compound & symmetry & case & method & remark & result \\
\hline
ordered Ta₀.₇₅Nb₀.₂₅Se₂ & R3m, rhombohedral & - & r2SCAN+D3(BJ) & doubtful: the cell and its end members may not have kept one structure & ΔE_mix vs. R3m TaSe₂ and R3m NbSe₂ -5.237 meV/atom \\
K₃VO₄ & I4̄2m, tetragonal & (001) in-plane biaxial strain of +2% & LC-ωPBE & - & calculated band gap 10.6 eV \\